First-principles data

Compound; Functional; Remark; Result
decomposition of surface-bound CH3C(CH3)N to surface-bound CH3C(CH2)N and hydrogen adatom on Mo(110); harmonic transition-state theory on optB88-vdW//rev-vdW-DF2; the same calculation in rev-vdW-DF2 missed its lab check on barriers; "lg(k_fwd/s⁻¹) at 200 °C 7.3; lg(k_fwd/s⁻¹) at 300 °C 8.2; lg(k_fwd/s⁻¹) at 400 °C 8.9; 300 °C reverse rate constant per site at unit coverages, log10(k/s⁻¹) 2.9"
cyclo[C(C)CHCHC(CC)CHCH](ads) → CHCHC(CC)CHCHCC(ads) on Ru(0001); harmonic transition-state theory on rev-vdW-DF2; this method missed its lab check on barriers; "lg(k_fwd/s⁻¹) at 200 °C 1.3; lg(k_fwd/s⁻¹) at 300 °C 3.5; lg(k_fwd/s⁻¹) at 400 °C 5.0; log10 of the reverse rate coefficient in s⁻¹ at 300 °C 7.3"